We ran PBEsol ΔSCF on r2SCAN+rVV10 geometries on a surface Hf atom (bonded to 6 O, and to C of the adsorbate; 1.4 Å below the adsorbate-free surface's top heavy atom) beside intact adsorbed AlMe3 on a-HfO2 with OH coverage of 6.7 nm⁻² (coverage 0.84 per nm²) (remark: its lab check passed, but had no case like this; one small patch, and a learned potential made the glass; a bond of the surface opens; less sure for a transition metal in a compound) and found that its ΔBE(Hf 4f7/2) vs. the substrate peak is 0.76 eV.